Computed values

Task: estimate the PET-MAD-S 1.6 (machine-learned potential) result for Zr4Si3Ge in Pm.
Answer: formation energy per atom -0.96 eV/atom